{"formula": "intermetallic Nb6MnRu", "sg": "I4/mmm, no. 139", "xc": "r2SCAN", "d_NN(Nb–Mn) [Å]": 2.77, "d_NN(Nb–Ru) [Å]": 2.77, "Nb–Nb nearest-neighbor distance [Å]": 2.79}
{"formula": "Rb6TcF12", "sg": "P-1", "xc": "r2SCAN", "d_NN(Tc–F) [Å]": 1.86, "d_NN(Rb–F) [Å]": 2.62}
{"formula": "intermetallic ScTaAl2", "sg": "P4/mmm, no. 123", "xc": "r2SCAN", "d_NN(Ta–Al) [Å]": 2.88, "Sc–Sc nearest-neighbor distance [Å]": 2.89}
{"formula": "GdCrOSe2", "sg": "C2/m, no. 12", "xc": "r2SCAN", "d_NN(Cr–O) [Å]": 2.00, "d_NN(Gd–O) [Å]": 2.30, "d_NN(Cr–Se) [Å]": 2.52}
{"formula": "LiNpMo2O8", "sg": "C2", "xc": "r2SCAN", "d_NN(Mo–O) [Å]": 1.77, "d_NN(Li–O) [Å]": 2.05, "d_NN(Np–O) [Å]": 2.41}
{"formula": "Pd5Cu5Ag2", "sg": "P-1", "xc": "r2SCAN", "Cu–Cu nearest-neighbor distance [Å]": 2.58, "d_NN(Pd–Cu) [Å]": 2.60, "d_NN(Cu–Ag) [Å]": 2.66}
{"formula": "intermetallic NbAuIn2", "sg": "P4/mmm, no. 123", "xc": "r2SCAN", "d_NN(Au–In) [Å]": 2.98, "d_NN(Nb–In) [Å]": 2.98}
{"formula": "radium yttrium molybdenum oxide Ra3Y2MoO9", "sg": "P-3m1, no. 164", "xc": "r2SCAN", "d_NN(Mo–O) [Å]": 1.93, "d_NN(Y–O) [Å]": 2.16, "d_NN(Ra–O) [Å]": 2.98}
{"formula": "C13H12Br2N2Zn", "sg": "P-1", "xc": "r²SCAN+rVV10", "d_NN(H–C) [Å]": 1.08, "d_NN(N–C) [Å]": 1.29, "C–C nearest-neighbor distance [Å]": 1.38, "d_NN(N–Zn) [Å]": 2.05, "d_NN(Zn–Br) [Å]": 2.35}
{"formula": "rubidium potassium scandium bromide Rb2KScBr6", "sg": "C2/m, no. 12", "xc": "r²SCAN+rVV10", "d_NN(Sc–Br) [Å]": 2.64, "d_NN(K–Br) [Å]": 3.14, "d_NN(Rb–Br) [Å]": 3.44}
{"formula": "Zr4C2Bi", "sg": "R-3m, no. 166", "xc": "r2SCAN", "d_NN(Zr–C) [Å]": 2.29, "d_NN(Zr–Bi) [Å]": 3.17}
{"formula": "intermetallic Ni2RhCu5", "sg": "Pbam, no. 55", "xc": "r2SCAN", "Cu–Cu nearest-neighbor distance [Å]": 2.49, "d_NN(Ni–Cu) [Å]": 2.50, "d_NN(Ni–Rh) [Å]": 2.53}